When an O atom (bonded to 3 In; 2.53 Å from the defect) at an O vacancy holding two H (charge 0; as two H on metals; the missing O was bonded to 3 Ga; nearest metals Ga at 1.6 Å, Ga at 2.1 Å, Ga at 2.4 Å, In at 3.3 Å and Ga at 3.4 Å) in amorphous In-Ga oxide (In:Ga = 1:1) is calculated with DFT-r2SCAN (remark: not checked against measurements; a learned potential made the glass; includes a lasting rearrangement of the glass; with the core hole its sign may differ), the initial-state chemical shift of the O 1s binding energy from its mean in the defect-free film is -0.75 eV and the O 1s binding energy shift without final-state effects, relative to the same atom in the absence of the defect is -0.47 eV.